First-principles data

## AgHgSeF (Pmma)
DFT-r2SCAN results
enthalpy of formation: -0.73 eV/atom

## CuGeAsS (Pca2$_1$)
DFT-HSE06 results
calculated band-gap energy: 1.00 eV

## Ti3ON (Imm2)
DFT-r2SCAN results
bulk modulus B: 205 GPa

## CdWN2 (P63/mmc), (11-28) surface
DFT-r2SCAN results
workfunction: 4.47 eV

## GeVO$_4$ (Cmmm)
r²SCAN+U results
density: 5.43 g/cm^3
formation energy with respect to competing phases: 6 meV/atom

## KMg2Al3Si2O10F2 (C2)
DFT-r2SCAN results
mean atomic volume: 12.1 A^3/atom

## CuCdAlTe$_3$ (copper cadmium aluminum telluride) (I$\bar{4}$2d)
r²SCAN+rVV10 results
enthalpy of formation: -0.42 eV/atom

## La4GeSbTe2 (P2/m)
r²SCAN+rVV10 results
mean atomic volume: 33.4 A^3/atom

## CuCd$_2$AlSe$_2$S$_2$ (Cm)
AMSET without the carriers' screening of phonons (r²SCAN's bands fitted to HSE06's, with spin-orbit coupling) results
fraction of electron scattering due to polar phonons in the pure crystal at 600 K: 95 %
AMSET n-type PF_best/PF_worst at 600 K and the optimal doping for the best axis: 1.3
AMSET-calculated best-axis power factor (PF) at 600 K, maximized over electron concentration: 4.1 μW/(cm K²)
AMSET n-type conductivity at 600 K for n = 10¹⁹ cm⁻³: 93 S/cm
electron mobility at n = 10¹⁹ cm⁻³ and 600 K (AMSET): 58 cm²/(V s)

## BaW$_2$O$_6$ (barium tungsten oxide) (C2/m)
Boltzmann equation in r²SCAN+U results
coherence fraction κ$_C$/κ$_L$ at 300 K (r2SCAN+U, BTE): 6.11 %
mean fractional linewidth ⟨Γ/ω⟩ at T = 300 K from the r2SCAN+U phonon Boltzmann equation: 2.30 %

## layered perovskite distrontium ruthenate
DFT-r2SCAN results
remark: the magnetic order is undecided
largest atomic magnetic moment: 1.09 μB
magnetisation μ$_{0M}$: 0.24 T
absolute DOS spin polarization at E$_F$: 99 %
magnetic energy difference ΔE = E$_{other}$ − E$_{FM}$ (lowest-energy other order): 2 meV per magnetic atom

## BaLaGaO$_4$ (barium lanthanum gallium oxide) (P2$_1$2$_1$2$_1$)
a fit to the RPA's screening (on r²SCAN's bands) results
screening parameter μ: 1.40 Å⁻¹

## Mg$_2$Sn$_2$As$_3$P (C2)
DFT-r2SCAN results
enthalpy of formation: -0.41 eV/atom

## MgGa$_2$SnN$_4$ (magnesium gallium tin nitride) (Pc)
DFT-HSE06 results
calculated minimum vertical gap between the valence and conduction bands: 2.59 eV

## ScSb$_3$S$_6$(10$\bar{1}$0) surface (R$\bar{3}$)
r²SCAN+rVV10 results
surface energy σ: 0.29 J/m²

## InSbS3 (P21/m)
DFT-HSE06 results
calculated band-gap energy: 1.37 eV

## Zr-Co-Pb compound Zr$_2$Co$_2$Pb (Cmmm)
DFT-r2SCAN results
density: 9.22 g/cm^3
formation energy with respect to competing phases: 36 meV/atom
atomisation energy per atom: 4.99 eV/atom
density of states at the Fermi level: 0.65 per eV per atom

## Zr-Nb-Co compound Zr$_3$NbCo$_8$ (R3m)
DFT-r2SCAN results
magnetization M: 0.79 μB/atom

## La2Sb (I4/mmm), wavelength: 520, thickness: 10
r²SCAN+rVV10, for the best-conducting or the mean polarisation results
remark: above a zero of ε1 at 2.02 eV that is too damped to count
lowest plasmon energy ħω_p (highest-conductivity or averaged polarization): 11.50 eV

## Mg2CdZnS4 (Pmn21), (010) surface
r²SCAN+rVV10 results
ionization potential: 6.72 eV

## CsGdCdSe$_3$ (cesium gadolinium cadmium selenide) (Cmcm)
Meep, on r²SCAN with the gap of HSE06 results
extinction ratio of the wire grid at 193 nm: 30.7 dB
wire grid polarizer transmission (193 nm): 27 %

## MgV$_8$O$_{20}$ (magnesium vanadium oxide) (Pm)
r²SCAN+rVV10 results
mean atomic volume: 12.2 A^3/atom

## Dy$_2$(CN$_2$)$_3$ (C2/m)
r²SCAN+rVV10 results
density: 5.37 g/cm^3
formation energy with respect to competing phases: -222 meV/atom

## CdNiP$_2$O$_7$ (C2)
r²SCAN+U results
largest atomic magnetic moment: 1.76 μB
magnetisation μ$_{0M}$: 0.00 T
magnetic energy difference ΔE = E$_{other}$ − E$_{FM}$ (lowest-energy other order): -3 meV per magnetic atom